Computed values

[DFT-HSE06] In5As2Sb3 in Imm2, -4.5% biaxial strain in the (001) plane: energy relative to the unstrained cell = 31.81 meV/atom, mean in-plane stress, positive in tension = -3.655 GPa
[DFT-r2SCAN] WV in Fd-3m, cubic: computed band gap = 0.00 eV